DFT results

We ran GGA-PBEsol on P substituting for Si (site 3 of 3) in 6H-SiC [P63mc] (1 in 24) and found that its length of lattice vector a is 3.078 Å, its cell parameter along the c axis is 15.07 Å, its average bond length at the dopant site (4 nearest neighbors) is 1.832 Å and its per-atom volume change ΔV/V_0 is -0.455 %.

We ran PET-OMat-S+D3(BJ) (machine-learned potential) on a neutral Te vacancy defect (Vac_{Te}) (6-fold site) in a sheet of diantimony tritelluride (Sb₂Te₃) (under -2% of biaxial strain in its plane, 45-atom cell, Sb-rich) and found that its energy of formation is 1.77 eV.

When the Fe₃Sn (0001) surface [P6₃/mmc, #194] (4.3 Å film) is calculated with r²SCAN (remark: doubtful: it includes the strain energy of another functional's geometry), the surface energy σ is 1.28 J m⁻².

When cubic niobium-three-tin is calculated with GGA-PBE (remark: doubtful), the average DOS within approximately ±0.4 eV of the Fermi level is 1.054 states/eV per atom.

When a freestanding sheet of 2H-tungsten(IV) telluride (3 layers) is calculated with r²SCAN+rVV10, the ionization energy is 4.84 eV.

We ran PBE+D3(BJ) on a freestanding sheet of CaH₂O₂ [P3̄m1, #164] (2 layers) and found that its average electron effective mass is 0.78 mₑ.

We ran r²SCAN on the (100) surface of Ag3Al [Pmmn] (9.2 Å film) (remark: doubtful) and found that its average DOS within approximately ±0.2 eV of the Fermi level is 0.302 states/eV per atom.

When the (110) surface of AlN [F-43m] (15.5 Å film) is calculated with r²SCAN, the E_vac − E_CBM is 2.54 eV. Experiment gives AlN (P63mc) an electron affinity of 1.9 eV.

When I at the Te position (I_{Te}) in a sheet of BiSbSe₂Te (25% I) is calculated with HSE03, the calculated largest gap near E_F is 0.909 eV and the calculated HOMO-LUMO energy gap ΔE_HL is 0.000 eV.

When Cs₂PtCl₃Br₃ [R3m, #160] is calculated with GGA-PBE, the average electron effective mass is 0.86 mₑ.

We ran rev-vdW-DF2 on a neutral Se vacancy defect (Vac_{Se}) (site 1 of 3) in SnPt₂Se₆ [P3̄m1, #164] (36-atom cell, from the pure elements) and found that its energy of formation is 1.94 eV.

We ran GGA-PBEsol on a neutral Zn vacancy defect (Vac_{Zn}) (site 1 of 2) in ordered Mg₀.₂₅Zn₀.₇₅O [Amm2, #38] (32-atom cell) (remark: doubtful: the moment doesn't fit the electron count, so bands are partly filled on this k-mesh) and found that its total spin moment m_s of the cell is 1.882 μB and its largest local spin magnetic moment μ_spin is 0.284 μB.